Calculations on Sc$_{3}$Mg$_{3}$Zn$_{2}$ [R3m, no. 160] with DFT (r2SCAN) yield a permittivity at 633 nm (ε1) of -2.4 and a permittivity at 633 nm (ε2) of 19. Calculations on Y$_{2}$Co$_{3}$Ru$_{3}$B$_{4}$ [P2/m, no. 10] with DFT (r2SCAN) yield a mean Bader charge (Y) of 1.66 e, a mean Bader charge (Co) of -0.09 e, a mean Bader charge (Ru) of -0.47 e and a mean Bader charge (B) of -0.41 e. Calculations on LaPd$_{2}$ZnAl [P4/nmm, no. 129] with DFT (r2SCAN) yield a reflectance (450 nm) of 49 %, a reflectance (550 nm) of 63 %, a reflectance (633 nm) of 59 % and a reflectance (650 nm) of 60 %. Calculations on Mo2O3(PO4)2 [P21/m] with DFT (r2SCAN) yield a formation energy of -2.18 eV/atom.